- trigonal Al3IrNi2Y3 (space group #157), neutral Al self-interstitial (Al_i), 27-atom cell, μi = μi(pure element): PET-OMat-S (machine-learned potential) (remark: doubtful: a label or description may not fit the structure that was computed) E_form 1.01 eV
- tetragonal ClLiO2 (space group #138), 2D sheet, 3 ML: MVS ionization potential (IP) 4.97 eV
- orthorhombic GaMgPd (space group #62): MACE-MPA-0 (machine-learned potential) (remark: doubtful: it relaxed to a cell whose proportions differ from the given one's by over 8%) enthalpy of formation -0.61 eV per atom
- Mo4ReS8Se2 (space group Cm), sheet, 2 layers: rVV10 (remark: doubtful: the average over energy may be far from the value at the Fermi level itself, and can even change the other way) D(E) averaged from about 0.2 eV below to about 0.2 eV above EF 0.552 states/eV per atom
- tetragonal MoW3 (space group #123), neutral W-on-Mo antisite defect (W_Mo), W-rich environment, 32 atoms per supercell: r²SCAN E_form 0.00 eV
- InAs (space group P42/mnm), (001) surface, 6.5 Å film: HSE06 calculated lowest direct band-gap energy E_dir 0.784 eV [experimental value: bulk InAs (F-43m): band gap = 0.35 eV (298 K)]
- Mn5Al8 (space group R3m), Zn substituting for Al (next to 8 Al and 3 Mn), 1 in 16: optPBE-vdW D(E) averaged from about 0.4 eV below to about 0.4 eV above EF 0.679 states/eV per atom, spin polarization near EF -12.46 %, total magnetization of the cell 3.674 μ_B, highest spin moment of any atom 1.552 μ_B
- SrCoSeO6 (space group P312), (11-20) surface, 4.9 Å film: r²SCAN average distance from each atom to its closest neighbor 1.802 Å, film thickness t from the outermost nuclear positions 4.542 Å, shortest nearest-neighbor distance 1.635 Å
- Cd3Zn5Te8 (space group Pmm2), neutral Te vacancy (site 5 of 6), 32-atom cell: DD-RSH-CAM calculated maximum gap around the Fermi energy 2.253 eV, calculated HOMO-LUMO energy gap ΔEHL 2.253 eV
- trigonal HfSTe (space group #164), substitutional Sb impurity at the Te site (Sb_Te), 1-in-8 replacement: rVV10 D(E) averaged from about 0.4 eV below to about 0.4 eV above EF 0.334 states/eV per atom
- Sc2CrSbO8 (space group Cmmm): r²SCAN highest spin moment of any atom 1.058 μ_B
- monoclinic Hf5Ir6Mg (space group #12), substitutional Ru impurity at the Ir site (Ru_Ir) (next to 6 Hf, 4 Ir and 2 Mg), 1-in-12 replacement: GGA-PBEsol D(E) averaged from about 0.4 eV below to about 0.4 eV above EF 0.556 states/eV per atom
- Hf3ZrIn4N8 (space group I4mm): vdW-DF2 D(E) averaged from about 0.4 eV below to about 0.4 eV above EF 0.200 states/eV per atom
- tetragonal AgCaSi2Zn (space group #119), substitutional Cd impurity at the Ag site (Cd_Ag), 1-in-5 replacement: GGA-PBEsol D(E) averaged from about 0.4 eV below to about 0.4 eV above EF 0.187 states/eV per atom
- Ca2AgGa3Al4 (space group P-4m2), neutral Al interstitial, 30-atom cell: HSE06 D(E) averaged from about 0.4 eV below to about 0.4 eV above EF 0.206 states/eV per atom
- (001)-oriented tetragonal GeTiV surface (space group #139), film 20.8 angstroms in thickness: r²SCAN specific surface energy 1.73 J m-2
- tetragonal Ba2MgSr (space group #99): r2SCAN+D3(BJ) D(E) averaged from about 0.4 eV below to about 0.4 eV above EF 1.290 states/eV per atom
- monoclinic C3GeSi (space group #8), substitutional Sn impurity at the C site (Sn_C) (site 6 of 6), 1-in-18 replacement: LDA (remark: doubtful: it includes the strain energy of another functional's geometry) substitution energy 0.63 eV
- rhombohedral BiGaO3 (space group #148): GGA-PBEsol (remark: doubtful: it relaxed to a cell whose proportions differ from the given one's by over 8%) incompressibility 41 GPa
- (11-20)-oriented rhombohedral AlBa2Pt surface (space group #160), film 4.4 angstroms in thickness: HSEsol calculated E_gap 0.00 eV
- tetragonal NiTi2 (space group #139): r²SCAN calculated E_gap 0.00 eV
- (11-20)-oriented rhombohedral Al5CoCu surface (space group #160), film 4.2 angstroms in thickness: r²SCAN average distance from each atom to its closest neighbor 2.521 Å, film thickness t from the outermost nuclear positions 2.929 Å, shortest nearest-neighbor distance 2.303 Å
- tetragonal OPbSb2Sr3 (space group #107): r²SCAN (remark: doubtful) average electron effective mass 0.50 mₑ
- rhombohedral Ca3Gd4O9 (space group #146), substitutional In impurity at the Ca site (In_Ca) (site 3 of 3), 1-in-6 replacement: SevenNet-l3i5 (machine-learned potential) substitution energy 3.86 eV